Simulation summary

Crystal; Space group; Case; Method; Result
AlGe2Te; P-3m1; carriers: both; HSE; "min[E_CB2(k) − E_CB1(k)] for k near the CBM (HSE06, up to 5 eV) 0.19 eV; hole mass m_h along the lowest-mass direction with the HSE06 hybrid functional 0.14 m₀; HSE06-calculated hole mass m_h along the highest-mass direction 0.79 m₀; assured valence-band density of states effective mass at the HSE06 level 0.39 m₀; valence-band N_v*K* at the HSE06 level 1.4; assured hole Fermi surface complexity factor (HSE06) 1.4"
LiBeP; P63mc; -; HSE; "min[E_CB2(k) − E_CB1(k)] for k near the CBM (HSE06, up to 5 eV) 0.00 eV; HSE06 limited electron DOS mass 1.70 m₀"
Ge₂SeS; P2₁/m, No. 11; -; HSE; "min[E_CB2(k) − E_CB1(k)] for k near the CBM (HSE06, up to 5 eV) 0.00 eV; HSE06 limited electron DOS mass 1.08 m₀"
Y₂ZnAlSiAsO₂; R3m, No. 160; -; HSE; "min[E_CB2(k) − E_CB1(k)] for k near the CBM (HSE06, up to 5 eV) 0.67 eV; HSE06 limited electron DOS mass 1.05 m₀"
As₂Se₃ (arsenic triselenide); C2/m, No. 12; carriers: electrons; HSE; "min[E_CB2(k) − E_CB1(k)] for k near the CBM (HSE06, up to 5 eV) 0.17 eV; HSE06 limited electron DOS mass 0.42 m₀"
Al₂Si₇C₇N₂; Cmc2₁, No. 36; -; HSE; min[E_CB2(k) − E_CB1(k)] for k near the CBM (HSE06, up to 5 eV) 0.28 eV
Cd₄OS₃; Pmn2₁, No. 31; -; HSE; "min[E_CB2(k) − E_CB1(k)] for k near the CBM (HSE06, up to 5 eV) 1.66 eV; averaged effective mass of the heavier carrier type with the HSE06 hybrid functional 1.15 m₀"
InAsS₃; Pnma, No. 62; carriers: electrons; HSE; "min[E_CB2(k) − E_CB1(k)] for k near the CBM (HSE06, up to 5 eV) 0.05 eV; HSE06 limited electron DOS mass 1.15 m₀"
In₂TeS₅; Pnma, No. 62; carriers: electrons; HSE; "min[E_CB2(k) − E_CB1(k)] for k near the CBM (HSE06, up to 5 eV) 0.00 eV; HSE06 limited electron DOS mass 0.70 m₀"
Cd₄Te₃S; R3m, No. 160; carriers: both; HSE; "min[E_CB2(k) − E_CB1(k)] for k near the CBM (HSE06, up to 5 eV) 1.41 eV; hole mass m_h along the lowest-mass direction with the HSE06 hybrid functional 0.22 m₀; HSE06-calculated hole mass m_h along the highest-mass direction 8.45 m₀; assured valence-band density of states effective mass at the HSE06 level 0.47 m₀; valence-band N_v*K* at the HSE06 level 1.7; assured hole Fermi surface complexity factor (HSE06) 1.7"
Ag3HgVO4; P1; carriers: electrons; HSE; min[E_CB2(k) − E_CB1(k)] for k near the CBM (HSE06, up to 5 eV) 1.20 eV